DFT results

Task: estimate the r2SCAN result for Pd substituting for Ni in Sr2PtNiO6 (space group R-3) (1 in 4) (remark: doubtful).
Answer: substitution energy 0.90 eV

Task: estimate the PET-OMAD-S (machine-learned potential) result for As_{Si} in ordered LaNiGe0.5Si0.5 (space group P4mm, tetragonal) (1 out of 4).
Answer: substitution energy -0.74 eV

Q: What does PBEsol give for Ag_{Pd} in B2 PdCu (1 out of 16)?
A: The substitution energy is 0.09 eV.

Q: What does PET-OMat-S (machine-learned potential) give for V substituting for W in TaW2 (space group I4/mmm) (1 in 18)?
A: The substitution energy is 0.17 eV.

Q: What does PBEsol give for Al_{Mg} (next to 3 Ir and 5 Rh) in Mg4IrRh3 (space group R-3m, rhombohedral) (1 out of 16)?
A: The substitution energy is -1.83 eV.

Q: What does PBEsol give for Te_{Ir} in Ba2IrO4 (space group I4/mmm, tetragonal) (1 out of 5)?
A: The substitution energy is -0.84 eV.

Q: What does HSE06 give for Rh_{Pt} in platinum(IV) selenide (PtSe2) (space group R-3m, rhombohedral) (1 out of 8) (remark: doubtful: it includes the strain energy of another functional's geometry)?
A: The substitution energy is -0.12 eV.

Q: What does PBEsol give for S_{O} (next to 6 Sr) in ordered Ba0.25Sr0.75O (space group Pm-3m, cubic) (1 out of 16)?
A: The substitution energy is 1.82 eV.

Task: estimate the PET-OMat-S (machine-learned potential) result for Sb substituting for Te (site 4 of 5) in CdHg3ZnTe5 (space group R3m) (1 in 20).
Answer: substitution energy 1.19 eV

Q: What does PBEsol+D3(BJ) give for Rb_{Cs} (site 2 of 2) in Cs3As2Cl9 (space group P-3m1, trigonal) (1 out of 6) (remark: doubtful: it includes the strain energy of another functional's geometry)?
A: The substitution energy is 0.23 eV.

Q: What does r2SCAN give for Te_{Bi} in RbMgBi (space group P4/nmm, tetragonal) (1 out of 8)?
A: The substitution energy is -0.16 eV.

Q: What does PET-MAD-S 1.6 (machine-learned potential) give for Te substituting for P in Zn2Si2PAs3 (space group C2) (1 in 4)?
A: The substitution energy is 0.95 eV.

Task: estimate the PET-OMat-S (machine-learned potential) result for Si_{In} in ordered In0.25Ga0.75P0.75Sb0.25 (space group Pm, monoclinic) (1 out of 4).
Answer: substitution energy 0.24 eV

Q: What does HSE06 give for Co_{Ir} in Ca5Ir3O12 (space group P-62m, hexagonal) (1 out of 6) (remark: doubtful: the cells may be in different spin or electronic states, so their differences needn't come from the stated change)?
A: The substitution energy is -3.62 eV.

Task: estimate the rev-vdW-DF2 result for Sn_{Pb} in Rb2ThPbS4 (space group P2/m, monoclinic) (1 out of 4) (remark: doubtful: it includes the strain energy of another functional's geometry).
Answer: substitution energy 0.26 eV

Task: estimate the BEEF-vdW result for I_{Se} in Hf5Se4 (space group I4/m, tetragonal) (1 out of 12) (remark: doubtful: it includes the strain energy of another functional's geometry).
Answer: substitution energy 1.68 eV

Q: What does rev-vdW-DF2 give for As_{Se} (next to 3 Mo) in ordered W0.5Mo0.5SSe (space group P3m1, trigonal) (1 out of 8)?
A: The substitution energy is 1.42 eV.

Q: What does SevenNet-0 (machine-learned potential) give for In_{Mg} in CaMgCu (space group P2_1/c, monoclinic) (1 out of 8)?
A: The substitution energy is -0.63 eV.

Task: estimate the SevenNet-l3i5 (machine-learned potential) result for Co substituting for Zn in Hf4ZnN3 (space group P63/mmc) (1 in 6).
Answer: substitution energy 0.60 eV

Q: What does r2SCAN+SOC give for C_{N} in Zr3GaN2 (space group P6_3/mmc, hexagonal) (1 out of 12) (remark: doubtful: it includes the strain energy of another functional's geometry)?
A: The substitution energy is 1.56 eV.

Task: estimate the SG4 result for La_{Hf} in dihafnium sulfide (Hf2S) (space group P6_3/mmc, hexagonal) (1 out of 16).
Answer: substitution energy 1.48 eV

Q: What does HSE06 give for Cu_{Cr} in TaCrB4 (space group P6/mmm, hexagonal) (1 out of 4) (remark: doubtful)?
A: The substitution energy is 1.95 eV.

Task: estimate the PET-OMat-S (machine-learned potential) result for Zn_{In} (next to 3 As and 1 P) in In4Ga3P3As4 (space group Cm, monoclinic) (1 out of 12).
Answer: substitution energy 0.15 eV

Task: estimate the PET-OMat-S (machine-learned potential) result for S_{Se} (next to 3 Cr and 1 Mn) in AgCr4MnSe8 (space group I-4m2, tetragonal) (1 out of 16).
Answer: substitution energy -0.23 eV

Q: What does PET-MAD-S 1.6 (machine-learned potential) give for I substituting for Te (next to 2 Bi, 3 K and 1 Sc) in K2ScBiTe4 (space group P2/m) (1 in 16)?
A: The substitution energy is -0.28 eV.

Task: estimate the LDA result for Ga_{Si} (site 3 of 5) in VCoNi3Si7 (space group Amm2, orthorhombic) (1 out of 14) (remark: doubtful: it includes the strain energy of another functional's geometry).
Answer: substitution energy 0.13 eV

Q: What does r2SCAN+D4 give for As_{Se} in ordered Sb2Se0.5Te2.5 (space group R3m, rhombohedral) (1 out of 4) (remark: doubtful: it includes the strain energy of another functional's geometry)?
A: The substitution energy is 0.79 eV.

Q: What does SevenNet-0 (machine-learned potential) give for S_{O} (site 6 of 8) in HfSnGe2O8 (space group Pm, monoclinic) (1 out of 32)?
A: The substitution energy is 3.95 eV.

Task: estimate the SevenNet-l3i5 (machine-learned potential) result for Ni substituting for Au in HfAuIn (space group P-6m2) (1 in 12).
Answer: substitution energy 0.17 eV

Q: What does PET-OMat-S (machine-learned potential) give for La_{Nb} in ferroelectric lithium metaniobate (space group R3c, rhombohedral) (1 out of 8)?
A: The substitution energy is 3.31 eV.

Q: What does MACE-MPA-0 (machine-learned potential) give for Cu substituting for Fe in WFePd6 (space group P4/mmm) (1 in 4)?
A: The substitution energy is -0.49 eV.

Q: What does PET-OMat-S (machine-learned potential) give for Pt_{Rh} in Ti3IrRhIn3 (space group P3, trigonal) (1 out of 6)?
A: The substitution energy is -0.37 eV.